DFT results

crystal & symmetry & system & method & remark & result \\
\hline
NiO3Pd & R-3 & - & r2SCAN+U and HSE06 & - & electronic part of the relative permittivity (εel) 7.89; ε_ionic 3.24; refraction index 2.81; refractive index anisotropy (Δn) 0.197; R (below Eg) 0.225; electronic contribution to the polarizability 8.57 Å³ per formula unit \\
BaGa2GeSe6 & P1 & - & r2SCAN and r2SCAN+rVV10 & - & static k value 13.7 \\
LaEr3S6 & P21/m & - & r2SCAN & - & 1D u_rms(La) at 298 K 0.081 Å; 1D u_rms(Er) at 298 K 0.084 Å; 1D u_rms(S) at 298 K 0.086 Å \\
AlIn2N3 & Cmc21 & - & r2SCAN & signs depend on the cell's orientation & lattice contribution to the linear electro-optic coefficient r33 -1.44 pm/V; lattice contribution to the linear electro-optic coefficient r13 1.02 pm/V; lattice contribution to the linear electro-optic coefficient r51 0.50 pm/V; lattice contribution to the linear electro-optic coefficient r23 0.93 pm/V; lattice contribution to the linear electro-optic coefficient r42 0.52 pm/V \\
CoNi2 & Immm & - & PBEsol & - & Drude plasma energy ħω_p in the majority-spin channel 5.3 eV; majority-spin DOS at EF 0.16 per eV per atom; majority-spin electron–phonon coupling constant λ 0.057; transport EPC parameter in the majority spin channel 0.055; plasma frequency of the minority-spin carriers 3.4 eV; density of states at the Fermi energy in the minority spin channel 0.64 per eV per atom \\
MoO7Sc3 & C2221 & - & r2SCAN+U and HSE06 & has imaginary modes & electronic part of the relative permittivity (εel) 4.86; refraction index 2.20; refractive index anisotropy (Δn) 0.091; R (below Eg) 0.141; electronic contribution to the polarizability 16.9 Å³ per formula unit; maximum polar-mode LO frequency ωLO 886 cm^-1 \\
CaFS2Sc & P4/nmm & at T = 600 K & r2SCAN & - & κ_lat (a axis) 4.0 W m-1 K-1; b-direction phonon thermal conductivity kph 4.0 W m-1 K-1; c-axis lattice thermal conductivity 1.9 W m-1 K-1 \\
BaMgPSbSr & Cmc21 & at T = 300 K & r2SCAN+rVV10 & - & median vg of heat-carrying phonons along the direction of lowest κ 1.5 km/s; median lifetime of heat-carrying phonons along the direction of lowest thermal conductivity 23 ps \\